DFT results

RhAlCu2 [Pmm2] / HSE06 / average DOS within approximately ±0.2 eV of the Fermi level: 0.279 states/eV per atom
NpBr3 [P63/m], +0.8% biaxial strain in the (0001) plane / CHGNet 0.3.0 (machine-learned potential) (remark: doubtful: it relaxed to a cell whose proportions differ from the given one's by over 8%) / elastic strain energy: 0.181 meV atom⁻¹ / average of the two in-plane principal stresses (tension taken as positive): 0.103 GPa